Computed values

Task: estimate the r2SCAN result for Nb5Mo (space group Cmmm) (-3.6% uniaxial strain along [010], other dimensions held).
Answer: average nearest-neighbor distance 2.748 Å, distance from molybdenum to the closest atom in its first coordination shell 2.721 Å and first-shell Mo bond distance (max.) 2.834 Å

Task: estimate the r2SCAN result for SrCaO2 (space group R-3m) (-4.5% biaxial strain in the (11-20) plane, other dimensions held).
Answer: average nearest-neighbor distance 2.355 Å, distance from calcium to the closest atom in its first coordination shell 2.326 Å and first-shell Ca bond distance (max.) 2.396 Å

Q: What does r2SCAN give for BaSrLa2Au4Sn4 (space group C2/m) (remark: doubtful: the cell and its end members may not have kept one structure)?
A: The ΔE_mix vs. P-3m1 BaLaAu2Sn2 and P-3m1 SrLaAu2Sn2 is 2.828 meV per atom.

Q: What does PBEsol+DMFT give for CaMgVI6 (space group P312) (+2% biaxial strain in the (0001) plane, other dimensions held)?
A: The calculated band gap is 2.6 eV.

Task: estimate the WC result for RbSrH2F (space group P4/mmm).
Answer: elastic stiffness coefficient c13 12.02 GPa, elastic stiffness coefficient c33 108.3 GPa, elastic stiffness coefficient c44 13.26 GPa, Voigt-Reuss-Hill Poisson ratio ν_VRH 0.249, polycrystalline P-wave velocity 4.057 km/s and transverse elastic wave velocity in the polycrystal 2.346 km/s

Q: What does r²SCAN+rVV10 give for YZrTaO6 (space group P42nm)?
A: The E_f is -3.6 eV per atom.

Task: estimate the HSE06 result for ZrPt5As (space group P4/mmm).
Answer: density of states within about 0.2 eV of the Fermi energy 0.261 states/eV per atom

Task: estimate the LDA result for MgCoMn3O8 (space group P63mc) (remark: not the ground state).
Answer: magnetization M 0.9 μB/atom